Computed values

Compound & Symmetry & Case & Method & Density of electronic states g(E) within roughly 0.4 eV on either side of the Fermi level [states/eV per atom] \\
\hline
NbIrCo2 & P4/mmm & - & r2SCAN & 0.737 \\
Ru$_{9}$Ir$_{5}$ & P3m1, trigonal & Cu-for-Ir substitution ($\mathrm{Cu_{Ir}}$) (site 2 of 5), doped with 20% copper & r2SCAN & 0.832 \\
MoB (molybdenum monoboride) & C2/c, monoclinic & - & r2SCAN & 0.408 \\
orthorhombic CuMgO2 & Cmme, no. 67 & Li_Cu defect, 1 of 8 replaced & r2SCAN & 0.237 \\